First-principles data

InAl4GaN6 (indium aluminum gallium nitride) (Cm, no. 8) by MACE-MPA-0 (machine-learned potential) => bulk modulus 174 GPa
BrClCu2 (Pmc2_1, no. 26) by PBEsol => bulk modulus 58 GPa
ZnSiO3 (Imm2) by SevenNet-0 (machine-learned potential) => bulk modulus 170 GPa; vs measured: ZnSiO3 (ilmenite): bulk modulus = 216 GPa (K' assumed 4, static compression XRD)
RuCoSi4 (ruthenium cobalt silicide) (C2/m, no. 12) by PBEsol => bulk modulus 193 GPa
Co2NiPtSi8 (cobalt nickel platinum silicide) (P2/m, no. 10) by GFN1-xTB (tight binding) => bulk modulus 128 GPa
PtNiGeSi (Pmn21) by PBEsol => bulk modulus 170 GPa
BrCsI2Sn perovskite (P4/mmm, no. 123) by PBEsol => bulk modulus 18 GPa
AsI3 (R-3) by PET-OMAD-S+D3(BJ) (machine-learned potential) => bulk modulus 21 GPa